Simulation summary

crystal, space group, functional, remark, highest phonon wavenumber at q = 0 (without LO–TO splitting) [cm^-1]
BaPbGe2O6, "Fm-3m, #225", DFT (PBEsol), without LO-TO splitting, 702
FeRh4ZnCd2, "P4/mmm, #123", rVV10, not the ground state; without LO-TO splitting, 226
Sr3WO6, "C2/m, #12", SevenNet-l3i5 (machine-learned potential), without LO-TO splitting, 770
YPo, "Fm-3m, #225", DFT (PBEsol), without LO-TO splitting, 153